First-principles data

r²SCAN+rVV10+SOC run on trigonal TiCoSi [P31m], substitutional W impurity at the Si site (W_Si) (next to 6 Co and 3 Ti), 1 out of 9 finished: substitution energy = 3.37 eV
PET-OMAD-S (machine-learned potential) run on rhombohedral Ca2Rh3Zn [R-3m], neutral Rh-site vacancy (V_Rh), pure-element reservoirs, 24-atom supercell finished: formation energy = 1.34 eV
r2SCAN run on orthorhombic ordered Si1.5Ge0.5C (100) surface [Pmn2_1], 4.7 Å slab finished: density of states within about 0.2 eV of the Fermi level = 0.296 states/eV per atom
r²SCAN+SOC run on tetragonal Ca2Sc2Sb2P (100) surface [I4/mmm], 9.7 Å slab finished: work function = 3.04 eV